DFT results

r2SCAN gives Y2Cu3Ga4Al in P-4m2 an ε1 at 633 nm of 1.1 and an ε2 at 633 nm of 17.